DFT results

* the gas-phase reaction NiCp2 + NH3 → NiCp(NH2) + CpH: ωB97M-V//PBE0-D3(BJ) (remark: not checked against measurements; the barrier from the reactants' complex may be much higher) one-step barrier height in enthalpy at 298 K with respect to the free reactants 137.2 kJ mol⁻¹, activation Gibbs energy ΔG‡ at 298 K and 1 bar for a single step, with separated reactants as the zero of energy 174 kJ mol⁻¹, activation Gibbs energy ΔG‡ at 500 K and 1 bar for a single step, with separated reactants as the zero of energy 202 kJ mol⁻¹, activation Gibbs energy ΔG‡ at 700 K and 1 bar for a single step, with separated reactants as the zero of energy 229 kJ mol⁻¹
* gas-phase reaction SiH3(NsBu2) + HF → SiH3F + HNsBu2: CCSD(T)//PBE0-D3(BJ) (remark: not checked against measurements; the barrier from the reactants' complex may be much higher) one-step barrier height in enthalpy at 298 K with respect to the free reactants 12.4 kJ mol⁻¹
* the gas-phase reaction BCl2(NEt2) → BHCl2 + EtN=CHMe: PBE0-D3(BJ) (remark: not checked against measurements) Δ‡H at 298 K (one step) 238.9 kJ mol⁻¹, single-step entropy of activation, ΔS‡, at 298 K and 1 bar -1 J/(mol K)
* gas-phase reaction ZnCl(OEt) → ZnHCl + MeCHO: CCSD(T)//PBE0-D3(BJ) (remark: not checked against measurements) Δ‡H at 298 K (one step) 140.0 kJ mol⁻¹
* gas-phase reaction Al(CH3)2F → Al(CH2)F + CH4: CCSD(T)//PBE0-D3(BJ) (remark: the same calculation in ωB97M-V missed its lab check on main-group barriers) one-step enthalpy of activation, 298 K 339.1 kJ mol⁻¹
* gas-phase silylation reaction NiCl<sub>2</sub> + SiH<sub>4</sub> → Ni(SiH<sub>3</sub>)Cl + HCl: ωB97M-V//ωB97X-D3(BJ) (remark: not checked against measurements; the saddle lies below the separated products) enthalpic barrier at 298 K from infinitely separated reactants along the triplet reaction path 110.1 kJ mol⁻¹
* addition OsO<sub>4</sub>(g) + SiH<sub>4</sub>(g) → OsH(O)<sub>3</sub>(SiH<sub>3</sub>O)(g): r2SCAN-D4//ωB97X-D3(BJ) (remark: not checked against measurements) enthalpy of activation at 298 K (singlet pathway, from separated reactants) 124.5 kJ mol⁻¹
* the gas-phase reaction RuCpEt(CO)2 + HF → RuEtF(CO)2 + CpH: CCSD(T)//PBE0-D3(BJ) (remark: not checked against measurements; the saddle lies below the separated products; the barrier from the reactants' complex may be much higher) one-step barrier height in enthalpy at 298 K with respect to the free reactants 120.4 kJ mol⁻¹
* gas-phase reaction W(OMe)5 → WH(OMe)4 + HCHO: PBE0-D3(BJ) (remark: not checked against measurements; the saddle lies below the separated products; the functionals disagree widely) Δ‡H at 298 K (one step) 177.7 kJ mol⁻¹, single-step entropy of activation, ΔS‡, at 298 K and 1 bar -25 J/(mol K)
* gas-phase reaction Si(CH3)3(N(CH3)2) + Si(OH)(NH2)3 → Si(CH3)3(OSi(NH2)3) + HN(CH3)2, second reactant: a molecular model of a silanol on nitride; surface modeled: silicon nitride: ωB97M-V//ωB97X-D3(BJ) (remark: not checked against measurements) enthalpy of activation at 298 K (singlet pathway, from separated reactants) 51.3 kJ mol⁻¹
* gas-phase reaction TaF4(NiPr2) → TaHF4 + iPrN=CMe2: ωB97M(2)//PBE0-D3(BJ) (remark: not checked against measurements; the saddle lies below the separated products) Δ‡H at 298 K (one step) 169.6 kJ mol⁻¹
* gas-phase reaction Ta(NtBu)Et3 → Ta(NtBu)HEt2 + C2H4: CCSD(T)//PBE0-D3(BJ) (remark: not checked against measurements; the saddle lies below the separated products) Δ‡H at 298 K (one step) 113.8 kJ mol⁻¹
* gas-phase reaction GaMe2(OiPr) + NH3 → GaMe2(NH2) + iPrOH: ωB97M(2)//PBE0-D3(BJ) (remark: not checked against measurements; the saddle lies below the separated products; the reactants first form a complex; the barrier from the reactants' complex may be much higher) one-step barrier height in enthalpy at 298 K with respect to the free reactants -15.7 kJ mol⁻¹
* gas-phase reaction In(NEtMe)3 + H2O → In(NEtMe)2(OH) + HNEtMe: CCSD(T)//PBE0-D3(BJ) (remark: not checked against measurements; the saddle lies below the separated products; the reactants first form a complex; the barrier from the reactants' complex may be much higher) one-step barrier height in enthalpy at 298 K with respect to the free reactants -48.7 kJ mol⁻¹
* gas-phase reaction TiCl3(NEtMe) → TiCl3(NHMe) + C2H4: PBE0-D3(BJ) (remark: not checked against measurements) Δ‡H at 298 K (one step) 292.6 kJ mol⁻¹, single-step entropy of activation, ΔS‡, at 298 K and 1 bar 7 J/(mol K)
* the gas-phase reaction WCl6 + HF → WFCl5 + HCl: r2SCAN-D4//PBE0-D3(BJ) (remark: not checked against measurements; the barrier from the reactants' complex may be much higher) one-step barrier height in enthalpy at 298 K with respect to the free reactants 77.1 kJ mol⁻¹
* the gas-phase abstraction Si(CH3)3(N(CH3)2) + OH → Si(CH2)(CH3)2(N(CH3)2) + H2O: ωB97M-V//ωB97X-D3(BJ) (remark: this method missed its lab check on activation energies) enthalpic barrier at 298 K from infinitely separated reactants along the doublet reaction path -7.3 kJ mol⁻¹
* gas-phase reaction BH2(NiPr2) → BH + HNiPr2: ωB97M-V//PBE0-D3(BJ) (remark: not checked against measurements; the saddle lies below the separated products; the program warned about an electronic state) Δ‡H at 298 K (one step) 434.8 kJ mol⁻¹, activation Gibbs energy ΔG‡ at 298 K and 1 bar for a single step 434 kJ mol⁻¹, activation Gibbs energy ΔG‡ at 500 K and 1 bar for a single step 433 kJ mol⁻¹, activation Gibbs energy ΔG‡ at 700 K and 1 bar for a single step 433 kJ mol⁻¹
* gas-phase reaction AlBr3 + H2S → AlBr2(SH) + HBr: ωB97M(2)//ωB97M-V (remark: not checked against measurements; the saddle lies below the separated products; the barrier from the reactants' complex may be much higher) one-step barrier height in enthalpy at 298 K with respect to the free reactants 22.4 kJ mol⁻¹
* gas-phase reaction Al(MeCp)I2 → AlHI2 + cyclo[C(CH2)CHCHCHCH]: rev-vdW-DF2//PBE0-D3(BJ) (remark: the same calculation in ωB97M-V missed its lab check on main-group barriers; the saddle lies below the separated products; a bond opens before this saddle, over an unknown barrier) one-step enthalpy of activation, 298 K 169.6 kJ mol⁻¹
* gas-phase reaction AsH2(NiPr2) → AsH + HNiPr2: ωB97M(2)//PBE0-D3(BJ) (remark: not checked against measurements; the products need a change of spin) Δ‡H at 298 K (one step) 170.9 kJ mol⁻¹
* gas-phase reaction ZrCl3(OiPr) → ZrHCl3 + Me2CO: ωB97M-V//PBE0-D3(BJ) (remark: not checked against measurements; the saddle lies below the separated products; a structure keeps a stray imaginary mode) Δ‡H at 298 K (one step) 182.0 kJ mol⁻¹, activation Gibbs energy ΔG‡ at 298 K and 1 bar for a single step 184 kJ mol⁻¹, activation Gibbs energy ΔG‡ at 500 K and 1 bar for a single step 185 kJ mol⁻¹, activation Gibbs energy ΔG‡ at 700 K and 1 bar for a single step 187 kJ mol⁻¹
* gas-phase reaction Ir(acac)3 + HF → IrF(acac)2 + Hacac, acac: acetylacetonato: PBE0-D3(BJ) (remark: not checked against measurements; the saddle lies below the separated products; the barrier from the reactants' complex may be much higher) one-step barrier height in enthalpy at 298 K with respect to the free reactants 112.9 kJ mol⁻¹, entropy change from separated reactants to the transition state of one step (298 K, 1 bar) -126 J/(mol K)
* the gas-phase reaction Ti(NMe2)3(OMe) → TiH(NMe2)3 + HCHO: r2SCAN-D4//PBE0-D3(BJ) (remark: not checked against measurements; the saddle lies below the separated products) Δ‡H at 298 K (one step) 239.4 kJ mol⁻¹
* the gas-phase reaction MoCp2 + HOSiH2OSiH2OH → MoH(OSiH2OSiH2OH)Cp2, second reactant: a molecular model of a pair of neighbouring silanols; surface modeled: silica: PW6B95-D3(BJ)//ωB97X-D3(BJ) (remark: not checked against measurements; a proton relay through the neighboring OH wasn't searched, and can be far lower) enthalpic barrier at 298 K from infinitely separated reactants along the triplet reaction path 61.0 kJ mol⁻¹
* addition MoOF<sub>4</sub>(g) + SiH<sub>2</sub>Cl<sub>2</sub>(g) → Mo(SiH<sub>2</sub>ClO)ClF<sub>4</sub>(g): r2SCAN-D4//ωB97X-D3(BJ) (remark: not checked against measurements) enthalpy of activation at 298 K (singlet pathway, from separated reactants) 93.8 kJ mol⁻¹
* gas-phase reaction Sc(OtBu)3 + H2O → Sc(OH)(OtBu)2 + tBuOH: ωB97M(2)//PBE0-D3(BJ) (remark: not checked against measurements; the saddle lies below the separated products; the reactants first form a complex; the barrier from the reactants' complex may be much higher) one-step barrier height in enthalpy at 298 K with respect to the free reactants -74.5 kJ mol⁻¹
* gas-phase reaction S(OEt)2 → SH(OEt) + MeCHO: ωB97M-V//PBE0-D3(BJ) (remark: not checked against measurements) Δ‡H at 298 K (one step) 228.3 kJ mol⁻¹, activation Gibbs energy ΔG‡ at 298 K and 1 bar for a single step 230 kJ mol⁻¹, activation Gibbs energy ΔG‡ at 500 K and 1 bar for a single step 230 kJ mol⁻¹, activation Gibbs energy ΔG‡ at 700 K and 1 bar for a single step 230 kJ mol⁻¹
* the gas-phase reaction Se(OEt)2 + NH3 → Se(NH2)(OEt) + EtOH: ωB97M(2)//PBE0-D3(BJ) (remark: not checked against measurements; the barrier from the reactants' complex may be much higher) one-step barrier height in enthalpy at 298 K with respect to the free reactants 141.0 kJ mol⁻¹
* gas-phase reaction MoCl5 + SiH4 → MoHCl4 + SiH3Cl: PBE0-D3(BJ) (remark: not checked against measurements) one-step barrier height in enthalpy at 298 K with respect to the free reactants 46.5 kJ mol⁻¹, entropy change from separated reactants to the transition state of one step (298 K, 1 bar) -139 J/(mol K)
* TiF<sub>3</sub> + SiCl<sub>3</sub>F abstraction channel of the gas-phase TiF<sub>4</sub> + SiCl<sub>3</sub> reaction: PBE0-D3(BJ)//ωB97X-D3(BJ) (remark: the same calculation in ωB97M-V missed its lab check on activation energies) enthalpic barrier at 298 K from infinitely separated reactants along the doublet reaction path 30.8 kJ mol⁻¹
* gas-phase reaction Li(OiPr) → LiH + Me2CO: ωB97M-V (remark: not checked against measurements; the saddle lies below the separated products) Δ‡H at 298 K (one step) 111.8 kJ mol⁻¹, activation Gibbs energy ΔG‡ at 298 K and 1 bar for a single step 111 kJ mol⁻¹, activation Gibbs energy ΔG‡ at 500 K and 1 bar for a single step 110 kJ mol⁻¹, activation Gibbs energy ΔG‡ at 700 K and 1 bar for a single step 109 kJ mol⁻¹, single-step entropy of activation, ΔS‡, at 298 K and 1 bar 3 J/(mol K)